Calculated properties

| compound | case | functional | remark | electron work function (EWF) with adsorbate [eV] |
|---|---|---|---|---|
| bare NiSi(010), in the setting Pnma, whose b is the shortest axis | intact adsorbed BMe3, coverage 0.89 per nm² | r2SCAN on r2SCAN+rVV10 geometries | the thin slab distorts; the surface is metastable, as it has a lower form | 4.16 |
| clean Co(0001) surface | reacted WCl6 (split into Cl4W (on Co) and 2 × Cl (on Co)), adsorbate coverage of 1.19 per nm² | r2SCAN on r2SCAN+rVV10 geometries | other products may be lower | 4.93 |
| bare Ir(111) | reacted Co(CO)3(NO) (split into C2CoNO3 (on Ir) and CO (on Ir)), coverage 0.98 per nm² | r2SCAN on r2SCAN+rVV10 geometries | other products may be lower | 5.85 |
| clean TiN(100) | adsorbed product of the step SiH2(NHtBu)2 → SiH2(NHtBu)* + NHtBu*, adsorbate coverage of 0.86 per nm² | r2SCAN on r2SCAN+rVV10 geometries | the program warned about the relaxation's electronic state; the product may have lower forms | 2.34 |
| 1 ML H(fcc)/Ru(0001) | reacted Hf(NEtMe)4 (turned into C12H33HfN4 (with H from the slab, with no bond to the surface)), adsorbate coverage of 0.63 per nm² | r2SCAN on r2SCAN+rVV10 geometries | other products may be lower | 3.07 |
| uncovered, distorted (100) face of TaN in its cubic phase | intact adsorbed GaMe3, adsorbate coverage of 0.65 per nm² | r2SCAN on r2SCAN+rVV10 geometries | the thin slab distorts; the surface is metastable, as it has a lower form | 3.11 |